Relaxed structures from a DFT study of the aqueous oxidation of the Si-Si bond of SiF3-SiH3 (a cluster model of silicon) by peracetic acid with HF; 3 further explicit waters, its parts already together, multistep oxidation

They can include metastable forms and fragments. Learned potentials proposed many of the starting structures.

The reactants' complex (2 C, 4 F, 14 H, 6 O and 2 Si atoms, singlet), relaxed in B3LYP-D4 in a continuum of water:
28
pbc="F F F"
F 0.942 -3.15 0.27
Si -0.501 -2.867 -0.366
F -1.453 -2.373 0.837
F -1.058 -4.357 -0.638
Si -0.602 -1.611 -2.329
O 0.304 -0.369 0.277
O 1.672 -0.092 -0.014
C 1.839 1.091 -0.651
C 3.27 1.274 -1.047
O 0.931 1.864 -0.876
F -0.871 2.57 2.673
O -1.497 2.216 0.405
O 0.148 0.067 2.812
O -3.135 0.078 0.511
H -0.964 -2.526 -3.439
H -1.647 -0.579 -2.151
H 0.724 -1.004 -2.576
H -2.084 1.411 0.395
H 3.559 2.317 -0.862
H 3.936 0.584 -0.513
H 3.344 1.08 -2.13
H 0.259 -0.208 1.287
H -1.157 2.433 1.661
H -0.675 1.965 -0.078
H 1.016 0.043 3.244
H -0.165 0.997 2.896
H -2.636 -0.717 0.765
H -3.499 -0.134 -0.363

The products' complex (2 C, 4 F, 14 H, 6 O and 2 Si atoms, singlet), relaxed in B3LYP-D4 in a continuum of water:
28
pbc="F F F"
F -0.088 -2.47 1.797
Si 1.293 -1.715 1.332
F 1.739 -3.102 0.478
F 2.622 -1.857 2.261
Si 1.703 -1.202 -1.625
O 1.301 -0.793 -0.053
O 0.956 1.877 0.079
C 0.102 2.383 -0.791
C 0.27 3.852 -1.022
O -0.744 1.696 -1.366
F 0.824 -0.362 2.248
O -1.738 0.536 2.272
O -1.879 -2.594 -0.423
O -2.23 -0.066 -0.149
H 3.083 -1.73 -1.691
H 0.74 -2.188 -2.163
H 1.614 0.057 -2.395
H -2.072 0.148 0.852
H 0.323 4.379 -0.058
H 1.227 4.019 -1.543
H -0.555 4.242 -1.63
H 0.92 0.88 0.116
H -2.274 0.057 2.924
H -0.818 0.219 2.4
H -1.326 -2.858 0.334
H -1.367 -2.842 -1.21
H -2.047 -1.063 -0.304
H -1.578 0.498 -0.669

An intermediate (2 C, 4 F, 14 H, 6 O and 2 Si atoms, singlet), relaxed in B3LYP-D4 in a continuum of water:
28
pbc="F F F"
F 0.001 -1.682 2.343
Si 1.016 -2.151 1.146
F 1.187 -3.694 1.827
F 2.542 -1.727 1.561
Si 0.435 -3.18 -0.894
O 0.76 -0.56 0.289
O 1.036 0.615 1.097
C -0.069 1.311 1.409
C 0.274 2.519 2.226
O -1.194 0.996 1.067
F -1.788 -0.14 -2.686
O -2.27 -0.914 -0.495
O 0.588 0.595 -2.032
O 0.585 3.054 -1.362
H 1.531 -4.124 -1.246
H -0.8 -3.98 -0.682
H 0.222 -2.275 -2.048
H -1.797 -0.288 0.115
H 1.357 2.641 2.348
H -0.204 2.411 3.212
H -0.155 3.403 1.731
H 0.701 0.062 -1.177
H -2.048 -0.499 -1.714
H -3.214 -0.839 -0.279
H 0.579 1.594 -1.763
H -0.323 0.357 -2.385
H 1.286 3.216 -0.708
H -0.24 3.28 -0.901

An intermediate (2 C, 4 F, 14 H, 6 O and 2 Si atoms, singlet), relaxed in B3LYP-D4 in a continuum of water:
28
pbc="F F F"
F 2.764 1.379 -2.195
Si 1.903 0.576 -1.065
F 1.193 -0.412 -2.328
F 2.561 1.598 0.173
Si 2.687 -1.383 -0.048
O 1.624 1.463 2.681
O 0.253 1.757 2.399
C -0.457 0.679 1.99
C -1.889 1.041 1.763
O 0.042 -0.417 1.829
F 0.432 1.274 -0.825
O -1.232 -1.348 -2.019
O -2.219 1.014 -1.918
O -1.355 -2.257 0.331
H 3.801 -1.91 -0.886
H 1.628 -2.422 -0.014
H 3.21 -1.173 1.325
H 2.049 1.559 1.789
H -2.513 0.386 2.389
H -2.129 0.834 0.709
H -2.092 2.093 1.995
H -2.273 -2.279 0.646
H -0.277 -1.119 -2.184
H -1.712 -0.438 -2.018
H -2.41 1.402 -2.788
H -1.409 1.46 -1.609
H -0.885 -1.624 0.925
H -1.294 -1.732 -1.046
